Crystal & Symmetry & System & Method & Remark & Result \\
\hline
ZB indium monophosphide & - & Cd-vacancy pair (CdIn–VP), charge 0, atom: P with 1 Cd at 2.49 Å and 3 In at 2.54 to 2.55 Å, 2.5 Å from the defect & PBEsol ΔSCF on r2SCAN geometries & such values missed their lab check, which had only other elements; one k-point can split like atoms by about 0.3 eV & P 2p binding energy shift with respect to the pristine bulk -0.19 eV \\
amorphous indium gallium zinc oxide with an atomic ratio of In:Ga:Zn = 1:1:4 & - & O atom (bonded to 4 Zn; 2.49 Å from the defect) at an O vacancy with one H 2.1 Å away (charge -1; as H on metal; the missing O was bonded to 1 Ga and 2 Zn; the metals nearest to the vacant site are Ga at 1.5 Å, Zn at 1.6 Å, Zn at 1.9 Å, Ga at 3.3 Å and Zn at 3.4 Å) & LAK on r2SCAN geometries & such values missed their lab check; a learned potential made the glass; it may ionize in a larger cell; metals trap two of the electrons, and in HSE06 such forms are almost never as stable as charge +1; the sign means little, as η is near 1 & ¹⁷O QCC (C_Q) -2.04 MHz \\
alpha-quartz SiO2 & P3221 & Hf on Si's site next to Sn on Si's site, charge -1, spin 1/2, about C1 symmetry, nucleus: O with 1 Si at 1.59 Å and 1 Sn at 2.06 Å, 2.06 Å from the atom with the most spin & r2SCAN on HSE06 geometries & a lower, rearranged state exists & C$_{Q}$(¹⁷O) 3.90 MHz; net spin within the atom's Voronoi cell 0.173 electrons \\
the reaction RuOF4* → RuF4* + O* on Ru(0001) precovered with 5.9 CH3 per nm² & - & 1.02 nm² cell & harmonic transition-state theory on optB88-vdW//rev-vdW-DF2 & the same calculation in rev-vdW-DF2 missed its lab check on clean surfaces' barriers; any barrier to entering the layer is left out; may be too fast, as any rise to the separated fragments isn't counted & log10 of the unblocked reaction probability per gas-surface encounter at 300 °C (no blocking by the layer) 0.0 \\
beta-Ga$_{2}$O$_{3}$ (010) (clean surface) & - & surface Ga atom (bonded to 4 O; 0.1 Å below the adsorbate-free surface's top heavy atom; one of 2 alike) beside reacted B2H6 (split into B2H5 (on O) and H (on Ga)), θ = 0.73 nm⁻² & PBEsol ΔSCF on r2SCAN+rVV10 geometries & its lab check passed, but had no case like this; the surface is metastable, as it has a lower form; other products may be lower & Ga 2p3/2 CLS relative to the substrate component 0.15 eV \\
amorphous indium hafnium oxide (In:Hf = 5:1 in atomic ratio) with interstitial hydrogen & - & number of atoms: 155, sample index: 2, Fermi level: CBM, reference: ½H$_{2}$ & hybrid DFT (HSE06) & a learned potential made the glass; not checked against measurements & lowest defect formation energy over all sites, charge state +1 -0.93 eV; defect formation energy at the lowest-energy site (q = -1, only the hydride counted for q = -1) 1.00 eV; formation energy of a hydroxyl with two nearby trapped electrons at the most stable site in charge state -1 0.59 eV \\
the reaction CH3CHCHC* → CH2CHCHC* + H* on Al-terminated Ni2Al3(10-11) & - & - & RPBE//rev-vdW-DF2 & - & activation energy from the adsorbed reactant 1.31 eV \\
amorphous indium gallium zinc oxide with an atomic ratio of In:Ga:Zn = 3:1:1 & - & In atom (bonded to 6 O; to 5 O without the defect; 3.12 Å from the defect) at an O vacancy holding two H (charge +2; as one H on metal and a hydroxyl; the missing O was bonded to 4 In; nearest metals In at 2.1 Å, In at 2.5 Å, In at 2.6 Å, In at 3.1 Å and In at 3.7 Å) & DFT (r2SCAN) & such values missed their lab check, which had only other elements; a learned potential made the glass & nuclear quadrupole interaction constant C_Q(¹¹⁵In) -271 MHz; quadrupole asymmetry parameter η 0.56 \\